Simulation summary

Compound & Symmetry & System & Functional & Remark & Net spin on the atom (in its Voronoi cell) [electrons] \\
\hline
baddeleyite-type HfO$_2$ & - & N$_{\mathrm{O}}$–C$_{\mathrm{O}}$ center, charge +2, spin 1/2, on the O site with 3 Hf at a mean 2.08 Å and the O site with 3 Hf at a mean 2.08 Å, about C1 symmetry, nucleus: C with 1 N at 1.24 Å and 2 Hf at 2.27 to 2.38 Å, part of the defect and with the most spin & r²SCAN on HSE06 geometries & - & 0.405 \\
diamond cubic Si & Fd-3m & vacancy of Si next to interstitial H, charge 0, spin 1/2, about Cs symmetry, nucleus: Si with 4 Si at 2.35 to 2.36 Å, 5.89 Å from the atom with the most spin & DD-PBE0 on HSE06 geometries & - & 0.016 \\
4H-SiC & - & H$_{\mathrm{i}}$–V$_{\mathrm{Si}}$ center, 4H polytype, charge 0, spin 3/2, on the hexagonal site of Si, about C3v symmetry, nucleus: C with 4 Si at 1.88 to 1.89 Å, 2.91 Å from the atom with the most spin, mean of 6 alike & r²SCAN on HSE06 geometries & a state with opposed spins is lower; not HSE06's ground state & 0.047 \\
α-quartz SiO$_2$ & - & point defect O$_{\mathrm{i}}$, charge +1, spin 1/2, about C1 symmetry, nucleus: Si with 4 O at 1.57 to 1.78 Å, 1.78 Å from the atom with the most spin & r²SCAN on HSE06 geometries & - & -0.003 \\